Relaxed structures from a DFT study of Bi on P's site at the P core of the 30° Shockley partial in InP (F-43m)

They can include metastable forms and reference structures, such as a clean host or a free molecule. Learned potentials proposed many of the starting structures, and made any amorphous part.

The defect in the dipole's cell (BiIn288P287, charge +2), relaxed in r2SCAN:
576
Lattice="22.3452 -20.4671 0.9988 21.172 20.4671 -0.9253 0 0 16.707" pbc="T T T"
P 13.006 9.785 -0.398
In 27.544 7.227 -0.252
P 27.513 9.776 -0.257
In 15.435 10.625 -0.272
In 29.909 10.635 -0.34
P 15.464 13.191 -0.254
P 17.902 6.39 -0.222
P 25.145 6.374 -0.187
In 20.317 7.228 -0.187
P 20.284 9.782 -0.208
In 22.696 10.624 -0.203
P 22.691 13.177 -0.17
In 17.89 14.036 -0.176
In 25.096 14.019 -0.205
P 22.815 2.969 -0.096
In 25.213 3.823 -0.124
P 17.959 16.599 -0.086
P 25.11 16.57 -0.127
In 20.387 17.466 -0.066
In 15.862 0.438 0.039
In 22.949 0.418 0.045
P 13.523 -0.482 0.141
P 20.546 -0.429 0.053
In 20.704 -2.98 0.179
In 13.547 -3.037 0.286
In 28 -2.994 0.25
P 30.525 -7.231 0.4
P 32.966 -3.754 0.376
In 11.18 -6.588 0.467
In 32.944 -6.347 0.49
P 11.234 -4.079 0.464
P 8.739 -7.294 0.615
In 6.332 -3.064 0.702
In 35.416 -3.021 0.807
P 6.355 -0.51 0.789
In 4.048 0.46 0.975
P 42.943 -0.44 1.096
In 6.761 3.889 1.143
P 35.719 -0.456 1.177
In 40.556 0.432 1.163
P 4.35 3.001 1.212
P 6.904 6.432 1.392
In 35.99 3.936 1.468
P 35.98 6.466 1.538
P 9.998 -0.691 1.589
In 33.554 0.676 1.578
In 9.363 7.195 1.622
P 11.964 2.932 1.711
P 33.569 3.156 1.694
In 31.147 7.285 1.714
P 31.137 9.825 1.733
In 11.795 10.663 1.67
In 14.364 3.828 1.836
P 14.26 6.387 1.774
P 28.762 6.4 1.837
P 16.66 9.792 1.826
In 26.31 10.627 1.838
In 28.796 3.853 1.881
P 21.527 6.379 1.91
In 16.681 7.233 1.857
In 23.934 7.227 1.899
P 23.904 9.779 1.883
In 19.08 10.632 1.88
P 19.093 13.192 1.913
P 26.305 13.179 1.869
In 21.508 14.042 1.929
P 19.194 2.978 1.964
P 26.422 2.969 1.973
In 21.6 3.826 1.98
P 21.564 16.601 2.017
In 23.978 17.465 1.99
P 24.192 -0.438 2.132
P 31.391 -0.433 2.098
In 12.237 0.414 2.14
In 19.349 0.429 2.143
In 26.586 0.42 2.108
In 21.94 -16.613 2.242
P 16.95 -0.424 2.191
P 19.527 -17.478 2.283
P 22.006 -14.056 2.329
In 24.425 -13.206 2.337
In 21.998 -6.387 2.343
P 21.934 -3.832 2.271
In 17.101 -2.977 2.3
In 24.344 -2.99 2.284
In 17.221 -13.171 2.382
P 17.206 -10.625 2.418
P 24.447 -10.646 2.373
In 19.617 -9.782 2.372
In 26.866 -9.798 2.424
P 19.586 -7.23 2.357
P 26.861 -7.235 2.394
In 14.752 -6.4 2.441
P 14.708 -3.845 2.403
P 29.251 -3.828 2.373
In 9.975 -3.143 2.45
In 31.68 -2.994 2.428
In 29.284 -6.399 2.471
P 31.726 -10.69 2.571
In 12.378 -9.815 2.558
P 12.358 -7.271 2.599
P 34.16 -7.224 2.607
In 7.532 -6.436 2.708
In 7.786 0.206 2.743
In 36.596 -6.415 2.823
P 7.554 -3.887 2.765
P 36.646 -3.842 2.907
In 39.094 -3.011 3
P 2.97 -0.44 3.092
In 0.585 0.437 3.148
P 39.294 -0.447 3.219
In 36.94 0.482 3.294
Bi 8.195 2.928 3.407
P 37.103 3.021 3.551
P 10.635 6.371 3.745
In 34.783 7.275 3.652
In 10.875 3.813 3.82
In 32.324 3.947 3.803
P 32.365 6.472 3.793
In 13.043 7.258 3.846
P 13.025 9.822 3.781
In 29.924 10.66 3.826
In 27.546 7.246 3.926
P 27.525 9.795 3.919
In 15.449 10.653 3.905
P 15.461 13.217 3.925
P 15.547 2.977 3.987
P 29.991 3.004 3.986
In 17.97 3.821 4.039
P 17.896 6.378 3.959
P 25.15 6.382 3.987
In 20.312 7.224 3.994
P 20.287 9.781 3.971
In 22.7 10.628 3.975
P 22.708 13.185 4.008
In 17.889 14.046 4
In 25.117 14.035 3.972
P 22.817 2.972 4.076
In 25.21 3.831 4.051
P 17.941 16.607 4.09
P 25.168 16.591 4.054
In 20.367 17.464 4.111
P 27.785 -0.451 4.223
P 20.585 -0.436 4.217
In 15.665 0.431 4.241
In 22.974 0.422 4.204
In 30.141 0.471 4.162
P 23.126 -17.474 4.328
In 25.552 -16.61 4.342
In 18.35 -16.601 4.381
P 25.624 -14.055 4.433
In 20.808 -13.195 4.423
P 23.212 -7.236 4.439
In 18.378 -6.39 4.447
P 18.319 -3.838 4.38
P 25.573 -3.837 4.39
In 20.72 -2.987 4.352
In 27.992 -3.004 4.438
P 13.223 -0.433 4.363
P 18.393 -14.047 4.463
In 28.047 -13.213 4.499
P 20.816 -10.639 4.459
P 28.086 -10.647 4.522
In 16.004 -9.793 4.518
In 23.232 -9.794 4.458
P 15.975 -7.245 4.512
In 25.629 -6.396 4.47
In 13.475 -2.985 4.469
P 13.603 -10.657 4.613
In 30.514 -9.811 4.639
P 30.524 -7.234 4.581
P 32.969 -3.766 4.577
In 11.116 -6.363 4.662
In 32.946 -6.36 4.676
P 11.06 -3.776 4.674
P 8.734 -7.26 4.787
In 6.41 -3.044 4.917
In 35.418 -3.008 4.998
P 6.701 -0.498 5
In 4.283 0.419 5.139
P 42.859 -0.441 5.269
In 40.476 0.437 5.336
P 35.693 -0.44 5.363
P 4.382 2.98 5.449
P 6.915 6.442 5.621
In 6.77 3.899 5.657
In 35.982 3.932 5.675
P 35.977 6.463 5.735
In 9.373 7.206 5.805
In 33.535 0.678 5.89
P 33.558 3.16 5.891
In 31.139 7.294 5.891
P 31.133 9.832 5.901
In 11.797 10.666 5.853
P 11.939 2.907 6.01
P 14.253 6.377 5.958
P 28.755 6.405 6.01
In 16.676 7.228 6.037
P 16.658 9.789 6
In 26.309 10.621 6.018
P 19.202 2.977 6.141
P 26.406 2.968 6.146
In 14.35 3.815 6.08
In 28.778 3.86 6.077
P 21.531 6.378 6.087
In 23.938 7.224 6.077
P 23.904 9.776 6.061
In 19.078 10.631 6.056
P 19.095 13.191 6.084
P 26.3 13.172 6.053
In 21.51 14.043 6.101
In 21.608 3.825 6.158
P 21.565 16.602 6.181
In 23.976 17.474 6.152
P 16.973 -0.434 6.286
P 24.158 -0.445 6.311
P 31.362 -0.447 6.283
In 19.367 0.428 6.279
In 26.542 0.419 6.286
In 21.923 -16.611 6.419
P 19.507 -17.477 6.461
P 21.998 -14.055 6.507
In 24.415 -13.199 6.522
P 24.443 -10.642 6.55
P 19.582 -7.232 6.54
In 21.993 -6.392 6.523
P 14.711 -3.854 6.528
P 21.927 -3.837 6.454
In 17.103 -2.985 6.455
In 24.336 -2.995 6.463
In 17.217 -13.174 6.567
P 17.204 -10.627 6.604
In 19.615 -9.785 6.553
In 26.864 -9.799 6.601
P 26.857 -7.238 6.571
In 14.759 -6.407 6.598
P 29.243 -3.832 6.557
In 31.672 -3.004 6.628
In 12.128 0.398 6.565
P 31.729 -10.683 6.748
In 12.377 -9.821 6.693
P 12.363 -7.277 6.688
In 29.281 -6.402 6.653
P 34.161 -7.223 6.794
In 7.532 -6.465 6.903
In 9.927 -3.099 6.899
In 36.592 -6.399 7.009
P 7.535 -3.924 6.997
P 36.634 -3.827 7.102
In 39.085 -3.005 7.185
P 2.979 -0.431 7.183
In 7.679 0.442 7.205
In 0.587 0.435 7.264
P 39.269 -0.444 7.412
In 36.898 0.463 7.54
P 8.089 2.956 7.644
P 9.938 -0.623 7.723
P 37.092 3.01 7.746
In 34.765 7.301 7.841
P 10.58 6.328 7.924
In 10.562 3.753 7.971
In 32.319 3.956 8.01
P 32.351 6.486 7.965
In 13.006 7.215 8.022
P 13.008 9.789 7.959
In 29.913 10.633 8.007
P 17.907 6.392 8.137
In 27.544 7.229 8.113
P 20.289 9.786 8.148
P 27.516 9.778 8.099
In 15.434 10.633 8.078
P 15.462 13.2 8.095
In 25.106 14.033 8.15
P 15.597 2.977 8.182
P 29.981 3.002 8.155
In 18 3.841 8.222
In 25.212 3.821 8.241
P 25.146 6.373 8.168
In 20.322 7.231 8.171
In 22.701 10.63 8.153
P 22.7 13.185 8.185
In 17.89 14.04 8.173
P 25.128 16.587 8.23
In 30.095 0.462 8.328
P 22.815 2.967 8.26
P 17.956 16.6 8.258
In 20.382 17.467 8.284
P 27.739 -0.453 8.379
P 20.545 -0.431 8.402
In 15.873 0.44 8.399
In 22.947 0.416 8.391
P 23.098 -17.478 8.506
In 25.511 -16.612 8.524
In 20.703 -2.982 8.529
P 13.534 -0.481 8.501
In 18.332 -16.607 8.566
P 18.39 -14.053 8.644
P 25.623 -14.053 8.607
In 20.802 -13.2 8.604
P 20.816 -10.645 8.636
In 23.23 -9.798 8.637
P 23.209 -7.241 8.615
In 18.366 -6.384 8.625
In 25.624 -6.4 8.647
P 18.297 -3.829 8.559
P 25.565 -3.844 8.566
In 13.553 -3.036 8.644
In 27.979 -2.998 8.618
In 28.042 -13.184 8.699
P 28.079 -10.627 8.71
In 15.989 -9.784 8.697
P 15.958 -7.232 8.692
P 13.578 -10.619 8.791
In 30.515 -9.809 8.818
P 30.524 -7.234 8.761
In 11.179 -6.565 8.826
P 11.229 -4.05 8.83
P 32.975 -3.762 8.762
In 32.944 -6.349 8.858
P 8.745 -7.296 8.968
In 6.345 -3.011 9.079
In 35.416 -2.934 9.191
P 6.388 -0.448 9.202
In 4.055 0.467 9.334
P 42.927 -0.439 9.433
In 40.535 0.429 9.49
P 35.585 -0.386 9.57
P 4.397 3.002 9.6
In 6.852 3.832 9.698
P 6.915 6.392 9.785
In 35.92 3.902 9.86
P 35.972 6.444 9.902
P 9.974 -0.637 9.968
In 9.354 7.201 9.986
In 11.793 10.659 10.03
P 11.899 2.922 10.092
P 33.518 3.13 10.05
P 14.248 6.382 10.129
In 31.14 7.299 10.071
P 31.136 9.835 10.083
In 14.31 3.825 10.216
P 28.763 6.389 10.193
In 16.673 7.228 10.211
P 16.654 9.787 10.175
P 23.907 9.78 10.239
In 19.075 10.631 10.233
In 26.313 10.629 10.196
P 26.306 13.182 10.224
P 19.203 2.976 10.329
P 26.427 2.967 10.331
In 21.609 3.825 10.342
In 28.813 3.837 10.277
P 21.532 6.378 10.267
In 23.94 7.226 10.257
P 19.091 13.19 10.263
In 21.507 14.042 10.281
In 23.975 17.466 10.342
P 31.257 -0.46 10.389
P 21.562 16.6 10.366
P 16.961 -0.427 10.548
P 24.168 -0.443 10.486
In 12.243 0.408 10.496
In 19.361 0.427 10.501
In 26.557 0.416 10.47
P 19.505 -17.483 10.638
In 21.912 -16.614 10.603
P 21.925 -3.837 10.623
In 24.334 -2.993 10.637
P 21.996 -14.058 10.685
In 17.204 -13.181 10.742
In 24.413 -13.206 10.698
P 24.437 -10.647 10.73
In 19.611 -9.787 10.724
P 19.582 -7.234 10.709
In 21.992 -6.391 10.696
P 29.224 -3.847 10.732
In 17.108 -2.98 10.654
In 33.496 0.665 10.684
P 17.202 -10.632 10.771
In 26.853 -9.794 10.787
P 26.846 -7.238 10.751
In 14.758 -6.401 10.795
In 29.27 -6.407 10.829
P 14.715 -3.847 10.757
In 9.961 -3.104 10.811
In 31.638 -2.969 10.776
P 31.724 -10.689 10.928
In 12.379 -9.812 10.912
P 12.363 -7.267 10.948
P 34.162 -7.229 10.969
In 7.535 -6.44 11.06
P 7.56 -3.89 11.116
In 7.816 0.424 11.135
In 36.595 -6.408 11.173
P 36.655 -3.843 11.254
In 39.103 -3.013 11.353
P 2.962 -0.441 11.438
In 0.576 0.436 11.489
P 39.35 -0.461 11.562
In 36.969 0.384 11.645
P 8.142 2.917 11.737
P 37.087 2.961 11.903
In 34.777 7.279 12.007
In 10.597 3.718 12.121
P 10.583 6.304 12.094
P 13.005 9.78 12.135
In 32.377 3.994 12.173
P 32.351 6.516 12.153
In 13 7.205 12.199
In 29.927 10.656 12.182
P 15.534 2.969 12.338
P 30.042 2.968 12.341
P 17.891 6.376 12.312
P 25.157 6.379 12.343
In 20.309 7.224 12.347
In 27.555 7.24 12.283
P 20.286 9.782 12.324
P 27.527 9.791 12.274
In 15.431 10.626 12.255
In 22.7 10.633 12.328
P 15.456 13.192 12.269
In 25.123 14.05 12.326
P 22.83 2.97 12.435
In 17.959 3.819 12.393
In 25.224 3.826 12.413
P 22.712 13.192 12.36
In 17.881 14.033 12.353
P 17.943 16.593 12.443
P 25.184 16.61 12.403
In 30.125 0.395 12.521
In 20.365 17.459 12.463
P 27.743 -0.453 12.585
P 20.593 -0.438 12.578
In 15.667 0.424 12.595
In 22.983 0.42 12.572
P 23.117 -17.475 12.677
In 18.305 -16.616 12.732
In 25.54 -16.613 12.69
P 18.323 -3.839 12.736
P 25.558 -3.838 12.745
In 20.723 -2.988 12.709
P 13.228 -0.438 12.718
P 18.386 -14.059 12.816
P 25.622 -14.055 12.786
In 20.794 -13.198 12.777
P 20.808 -10.642 12.813
In 23.221 -9.794 12.812
P 23.203 -7.237 12.793
In 18.381 -6.391 12.802
In 25.617 -6.392 12.825
In 13.48 -2.988 12.822
In 27.974 -2.999 12.792
In 28.047 -13.205 12.86
P 28.084 -10.641 12.877
In 16.007 -9.791 12.872
P 15.979 -7.244 12.866
P 30.529 -7.228 12.933
P 32.986 -3.737 12.911
P 13.608 -10.652 12.964
In 30.514 -9.805 12.994
In 11.118 -6.364 13.008
In 32.947 -6.329 13.024
P 11.063 -3.777 13.016
P 8.738 -7.265 13.137
In 6.43 -3.007 13.245
P 6.725 -0.447 13.327
In 35.454 -2.984 13.351
In 4.28 0.425 13.478
In 33.598 0.658 13.493
P 42.879 -0.449 13.619
In 40.503 0.432 13.682
P 35.841 -0.476 13.783
P 4.432 2.98 13.757
In 6.875 3.814 13.789
P 6.923 6.38 13.939
In 35.958 3.915 14.006
P 35.985 6.454 14.08
In 9.357 7.198 14.148
P 33.577 3.105 14.226
In 11.792 10.66 14.201
P 11.845 2.882 14.301
P 14.233 6.356 14.309
In 31.138 7.304 14.254
P 31.133 9.84 14.264
In 14.278 3.791 14.399
In 28.817 3.837 14.402
P 21.531 6.377 14.439
P 28.763 6.391 14.366
In 16.659 7.214 14.386
In 23.938 7.223 14.427
P 16.648 9.776 14.352
P 23.902 9.775 14.413
In 19.07 10.624 14.409
In 26.308 10.619 14.368
P 19.09 13.185 14.439
P 26.296 13.169 14.405
P 19.206 2.974 14.485
P 26.431 2.969 14.508
In 21.61 3.824 14.507
In 21.506 14.041 14.453
P 21.563 16.6 14.535
In 23.975 17.474 14.499
P 16.975 -0.438 14.641
P 31.497 -0.376 14.601
In 19.368 0.425 14.635
P 24.172 -0.44 14.685
In 26.561 0.419 14.663
P 19.501 -17.479 14.802
In 21.909 -16.608 14.761
P 21.929 -3.834 14.813
In 17.105 -2.988 14.809
In 24.338 -2.991 14.821
P 21.995 -14.052 14.856
In 17.216 -13.175 14.916
In 24.41 -13.192 14.867
P 24.441 -10.634 14.9
In 19.615 -9.783 14.908
In 26.859 -9.781 14.946
P 19.583 -7.23 14.897
P 26.86 -7.222 14.919
In 21.994 -6.388 14.88
P 14.713 -3.855 14.883
P 29.259 -3.819 14.897
In 31.673 -2.917 14.93
In 12.109 0.391 14.911
P 17.206 -10.626 14.958
In 12.379 -9.823 15.041
P 12.365 -7.282 15.034
In 14.761 -6.408 14.951
In 29.286 -6.386 14.998
P 31.725 -10.691 15.099
P 34.16 -7.227 15.137
In 7.53 -6.473 15.246
In 9.93 -3.127 15.241
P 7.532 -3.933 15.323
In 36.598 -6.427 15.357
P 36.66 -3.864 15.443
In 39.1 -3.009 15.54
P 2.98 -0.431 15.528
In 0.587 0.435 15.617
In 7.689 0.435 15.555
P 39.353 -0.457 15.784
In 36.998 0.463 15.843
P 8.092 2.958 15.878
P 9.937 -0.66 16.06
P 37.118 3.009 16.077
In 34.772 7.306 16.172
In 10.561 3.746 16.317
In 32.358 3.943 16.288
P 10.578 6.321 16.267
P 32.365 6.476 16.321
In 13.004 7.21 16.377
P 15.592 2.972 16.488
P 30.016 3.005 16.512
In 30.19 0.462 16.629
In 17.993 3.839 16.554
P 27.819 -0.441 16.748
P 23.105 -17.475 16.833
In 25.52 -16.61 16.825
In 18.352 -16.603 16.913
P 25.624 -14.052 16.944
P 18.298 -3.827 16.916
P 25.582 -3.833 16.921
P 18.399 -14.049 16.993
In 20.809 -13.195 16.956
In 28.044 -13.183 17.003
P 20.821 -10.639 16.99
P 28.081 -10.625 17.039
In 15.991 -9.781 17.049
In 23.235 -9.792 16.991
P 15.958 -7.229 17.048
P 23.218 -7.235 16.971
In 18.366 -6.382 16.981
In 25.633 -6.391 17
P 13.579 -10.616 17.142
In 30.516 -9.809 17.168
